First-principles data

4H-carborundum in P6₃mc, No. 186, Ti_Si-Oᵢ pair, 4H polytype, charge state -2, point group Cs by PBEsol at r2SCAN's lattice -> average O–Si bond length over 3 bonds to the defect O 1.800 Å